DFT results

Within a collision-limit estimate on ωB97M-V//PBE0-D3(BJ), the gas-phase reaction Si2Cl6 → SiCl3 + SiCl3 (remark: not checked against measurements) is found to have a log10(k∞,max/s⁻¹) at 200 °C of -16.1, a log10(k∞,max/s⁻¹) at 300 °C of -9.8 and a log10(k∞,max/s⁻¹) at 400 °C of -5.4.